| Crystal | Case | Method | d_TS(Ir-C), breaking bond [Å] | r(C···O) of the newly forming bond in the transition structure [Å] | ν‡ (magnitude of the imaginary frequency, fixed slab) [cm-1] | Transition-state net Bader charge of the adsorbate [e] | Zero-point energy contribution to the forward activation barrier [eV] |
|---|---|---|---|---|---|---|---|
| reaction Ir(hfac)(CO)2* + O* → Ir(hfac)(CO)* + CO2* on Ir(111) | hfac: hexafluoroacetylacetonate | rev-vdW-DF2 | 2.42 | 1.79 | 367 | -1.16 | 0.00 |